gaseous Ta(CH3)Cl2I2 / ωB97X-D3(BJ) / electric dipole moment 1.06 D
α-aluminum(III) oxide, substitutional osmium impurity at the aluminum site (Os(Al)), +1 charge state, S = 1, near-C1 symmetry / PBEsol on HSE06 geometries (remark: not fully relaxed) / total spin population on the Al atoms 0.05 electrons / total spin population on the O atoms 0.58 electrons / total spin population on the Os atoms 1.37 electrons
acid hydrolysis of the Si–O bond in the SiO2 cluster model Si(OH)F2-OSiH3 by aqueous H3O⁺, 1 extra explicit H2O, 1 M etchant, associative mechanism / ωB97M-V/C-PCM//B3LYP-D4 (remark: this method missed its lab check; the change with temperature is unreliable; with so few waters the barrier may be far off) / lg(k/s⁻¹) per bond from Eyring theory at 80 °C and c(etchant) = 1 mol/L -3.9 / lg(k/s⁻¹) per bond from Eyring theory at 160 °C and c(etchant) = 1 mol/L -2.4
hafnium(IV) oxide (HfO2) (space group Pca2_1), substitutional nitrogen impurity at the oxygen site (N(O)), at the O site with 3 Hf neighbors (average distance 2.10 Å), spin moment 1 μB in the +2 charge state and 0 μB in the +1 charge state, with the +2 charge state in a metastable structure / HSE06 hybrid DFT (remark: such values missed their lab check) / structural relaxation energy of the q = +2 state from the atomic positions of the q = +1 state 1.36 eV / Huang–Rhys factor for lattice relaxation after the charge-state change +1 → +2, evaluated in charge state +2 38 / ħΩ (charge +2, +2/+1 configuration coordinate) 31 meV / structural relaxation energy of the q = +1 state from the atomic positions of the q = +2 state 1.43 eV / Huang–Rhys factor for lattice relaxation after the charge-state change +2 → +1, evaluated in charge state +1 39 / ħΩ (charge +1, +2/+1 configuration coordinate) 32 meV
In-Ga-Zn oxide (amorphous, 3:2:1 metal atomic ratio), O atom (of those within 4 Å) whose 1s level changes most at an O vacancy holding one H (charge +1) / HSE06 ΔSCF on r²SCAN geometries (remark: not checked against measurements; a learned potential made the glass; without the cell's charged background, about 0.2 eV higher per unit of positive charge; some sites include a lasting rearrangement of the glass) / O 1s ⟨ΔE_b⟩ over 25 sites (zero at the mean O binding energy of the film without defects) 0.48 eV / O 1s core-level binding energy shift relative to the O average in the defect-free film (minimum over 25 sites) -0.82 eV / XPS binding-energy shift of O 1s from the oxygen average in the defect-free film (highest value among 25 sites) 1.63 eV / O 1s XPS binding-energy shift from the element's average in the defect-free film (mean over the 3 sites 3-fold coordinated by Ga) 0.92 eV / ΔBE(O 1s) vs. the defect-free film's O mean, avg. of the 4 sites bonded to 2 In + 2 Ga 0.89 eV / ΔBE(O 1s) vs. the defect-free film's O mean, avg. of the 5 sites bonded to 3 In + 1 Ga 0.32 eV
Cr-substituted Pbca Hf0.5Zr0.5O2 (antipolar orthorhombic), Cr/(all cations) = 12.5%, compensating O vacancy site fraction = 3.12%, no applied stress, one SQS realization with cell contents Hf14Zr14Cr4O62 / r2SCAN meta-GGA (remark: not checked against measurements) / energy relative to the polar orthorhombic Pca2_1 phase -2.3 meV per formula unit
(111) surface of germanium with every outermost atom terminated by a single hydrogen atom, etch step (*Ge)GeF3 + HCl(g) → *GeH + GeClF3(g) (HCl breaking the last Ge-Ge back bond; once the site has reacted with 2 HF), in-plane cell area of 1.25 nm² / RPBE//r²SCAN+rVV10 (remark: not checked against measurements) / binding energy of the reactant to the surface (negative if bound) 0.01 eV
β-trisilicon tetranitride, boron–oxygen defect pair (B(Si)–O(N)), N site with Si coordination number 3 and average bond distance 1.73 Å, supercell moment 0 μB for charge 0, 1 μB for charge -1 / HISS (remark: one charge is never the lowest (negative U); such barriers missed their lab check, and real ones can be far lower) / classical electron capture barrier at charge 0 from the configuration coordinate diagram 0.13 eV
In-Ga-Zn oxide (amorphous, 2:1:2 metal atomic ratio), In atom (bonded to 4 O; to 5 O without the defect; 2.61 Å from the defect) at interstitial H (charge +1; as a hydroxyl; nearest metals In at 2.6 Å, In at 2.7 Å, Ga at 2.7 Å, In at 2.8 Å and In at 3.0 Å) / LAK on r²SCAN geometries (remark: such values missed their lab check, which had only other elements; a learned potential made the glass; the sign means little, as η is near 1) / ¹¹⁵In C_Q -179 MHz
Co interstitial in a-SnO2, charge state +2, E_F at midgap, averaged over the lowest-energy site of each cell / r²SCAN+rVV10 on r²SCAN geometries (remark: not checked against measurements; a learned potential made the glass) / solution energy with bulk cobalt as the reference state -2.95 eV / formation energy with μ_Co set to the energy of an isolated Co atom -7.84 eV
In-Ga-Zn oxide (amorphous, 10:1:1 metal atomic ratio), H on metal at interstitial H (charge -1) / r2SCAN meta-GGA (remark: such values missed their lab check, which had only other elements; a learned potential made the glass; some sites aren't minima in HSE06; some sites include a lasting rearrangement of the glass; most sites probably have a lower form) / absolute ²H quadrupole coupling constant C_Q, averaged over 28 sites 0.050 MHz / min. absolute ²H QCC (C_Q, 28 sites) 0.020 MHz / highest absolute value of C_Q(²H) across 28 sites 0.095 MHz / 1σ spread in the magnitude of C_Q(²H) across 28 sites 0.017 MHz / mean magnitude of the nuclear quadrupole coupling constant C_Q of ²H over the 5 sites bonded to 1 In 0.051 MHz / mean magnitude of the nuclear quadrupole coupling constant C_Q of ²H over the 16 sites bonded to 2 In 0.051 MHz
m-zirconium(IV) oxide, carbon–gallium defect pair (C(O)–Ga(Zr)), ground-state structure at each charge state q / HSE06 hybrid DFT (remark: the supercell may bias an open shell's anisotropy; not checked against measurements) / lowest principal value of the elastic dipole tensor for q = +2, E_F = E_VBM (positive = expansive) -0.2 eV / P_2 (principal elastic dipole components ordered P_1 ≤ P_2 ≤ P_3, positive = expansive), q = +2, E_F = E_VBM 4.6 eV / largest principal value of the elastic dipole tensor in charge state +2 with the Fermi level at the VBM (positive for lattice expansion) 10.1 eV
2H-molybdenum(IV) telluride (space group P6_3/mmc), substitutional lithium impurity at the molybdenum site (Li(Mo)) / r²SCAN+rVV10 with HSE06 band edges / E_ZPL (electron capture, initial charge 0) 0.72 eV / E_rel (e⁻ capture at q = 0) 0.08 eV / emission FWHM at 300 K for electron capture in charge state 0 0.15 eV
prereaction complex for gas-phase formation of Ti(CH3S)Cl3 and HCl from TiCl4 and CH3SH by protonolysis, 2S+1 = 1 / r²SCAN-D4//ωB97X-D3(BJ) (remark: not checked against measurements) / 298 K enthalpy referenced to the isolated reactants -31.8 kJ/mol
the aqueous equilibrium [Bi(HSO4)(H2O)7]²⁺ ⇌ [Bi(SO4)(H2O)6]⁺ + H2O + H⁺, ligand, in any protonation state: sulfate / PBE0-D3(BJ)/SMD//B3LYP-D4 with no outer waters and a literature proton hydration energy (remark: the same calculation in ωB97M-V/SMD missed its lab check; the method's mean absolute error on like measurements is 4.1 log units) / pKa value at 25 °C -5.0
heavily cadmium-doped 4H-SiC (P6_3mc) with 1.56% carbon-site substitution (7.6×10²⁰ cm⁻³), neutral dopants periodically arranged on hexagonal sites (4 Si neighbors, symmetry 3m), undoped lattice constants from r2SCAN, SOC omitted / LAK on r²SCAN geometries (remark: not checked against measurements) / Cd contribution to the conduction band minimum 3.3 % / E_c(minority spin) − E_c(majority spin) 0.041 eV
Al2O3/In0.5Ga0.5As(110), added F atom (bonded to 1 Al at 1.74 Å; 2.1 Å into the amorphous Al2O3 from the interface) at an As dangling bond (backed by two Ga and one In) with added F (charge 0; 0.3 Å into the amorphous Al2O3 from the interface) in a stack / PBEsol ΔSCF on HSE06 geometries (remark: atoms' shifts narrowly missed their lab check; one small model of the interface; the alloy is an ordered stand-in; the passivant doesn't stay bonded at the defect; the defect has rebonded away from its first site) / F 1s line position on the binding-energy scale (In0.5Ga0.5As VBM at zero, calibrated to one measured line) 685.08 eV
Ta(CH3)3Cl2 adsorbate on Si-terminated TaSi2(10-12) bearing 6.5 I atoms nm⁻², A = 1.53 nm² / rev-vdW-DF2 (remark: the surface itself rearranges; an adsorbed state may be short-lived; the search may have missed a lower arrangement of the layer) / Bader net charge Q_ads -0.04 e / adsorption-induced work function change -0.07 eV / highest harmonic vibrational frequency of the adsorbate 3038 1/cm
an α-In2Se3-type monolayer of Ga2Se2Te (Se-Ga-Se-Ga-Te from the bottom), relaxed from a polar start, fourfold metal below and sixfold above / r²SCAN+rVV10 (remark: not checked against measurements; another form is lower than the polar one) / VB edge position at Γ relative to E_vac on the upper side -5.221 eV / CBM at Γ vs. vacuum (top surface) -4.936 eV
titanium trialuminide (TiAl3) (space group I4/mmm), interstitial iodine (I(i)) diffusion, in its equilibrium configuration I kicks out a host Al and occupies its site, at the rate-limiting transition state for 3D diffusion, I coordinated by 5 Al and 4 Ti, host Al displaced off-lattice / r2SCAN meta-GGA / d_min(I-Al) 2.47 Å / d_min(I-Ti) 2.72 Å / d(I–V_Al) with the vacancy at the nearest ideal Al site 0.57 Å
TaN (space group P-6m2), S migration by the interstitial mechanism, at rest S takes a site of N and pushes that atom out, in the fastest direction, within the (001) plane, under 1 bar of S2, as if the solution stayed dilute and no compound formed / r²SCAN+rVV10 + harmonic transition-state theory on rescaled r²SCAN geometries and vibrations (remark: not checked against measurements; the small cell strains the interstitial, raising its energy; the small cell strains the saddle, raising its energy; a lower path may have been missed) / log₁₀ of the permeability Φ (atoms m⁻¹ s⁻¹) at 100 °C -131.8 / log₁₀ of the permeability Φ (atoms m⁻¹ s⁻¹) at 400 °C -65.4 / log₁₀ of the permeability Φ (atoms m⁻¹ s⁻¹) at 800 °C -34.6
[Mn(C4H5O6)(H2O)4]⁺(aq), octahedral, sextet, ligand bound by 1 alcohol OH and 1 carboxyl O, protonated at alcohol O, carboxyl O and coordinated alcohol O; ligand, in any protonation state: L-tartrate / ωB97M-V/SMD//B3LYP-D4 with no outer waters / HOMO level -9.396 eV / orbital energy of the possibly diffuse LUMO 0.414 eV / implicit solvation energy -436.0 kJ/mol / electric dipole moment μ (centre-of-mass origin) 19.41 D
amorphous In-Zn-O with In:Zn = 5:1, In atom (bonded to 5 O; 3.84 Å from the defect) at an O vacancy holding one H (charge +1; as H on metal; the missing O was bonded to 1 In and 2 Zn; nearest metals Zn at 1.8 Å, Zn at 1.9 Å, In at 2.0 Å, In at 3.2 Å and In at 3.7 Å) / r2SCAN meta-GGA (remark: not checked against measurements; a learned potential made the glass; without the cell's charged background, about 0.2 eV higher per unit of positive charge; with the core hole its sign may differ) / In 1s binding energy shift in the initial-state approximation, relative to the In mean in the pristine film 0.18 eV / defect-induced initial-state shift in the In 1s binding energy of the same atom 0.15 eV
rearranged form of bare C54-TiSi2(001), after adsorbing 3.8 I per nm², cell area 1.57 nm² / r²SCAN+rVV10 (remark: a rebuilt layer, which a real surface needn't reach; from a provisional projection; r2SCAN+rVV10's magnetism here may be an artefact) / ⟨ICOHP⟩ of I–Ti bonds, added I bound to 1 Ti -3.45 eV / ICOBI-derived mean bond order of I–Ti bonds formed by added I having 1 Ti in the first coordination shell 0.83